Simulation summary

tetragonal FeYC (space group P4/mmm) by DFT-r2SCAN => magnetization M 0.00 Bohr magnetons per atom
defect chalcopyrite zinc thiogallate (space group I-4) by r²SCAN+rVV10 => magnetization M 0.00 Bohr magnetons per atom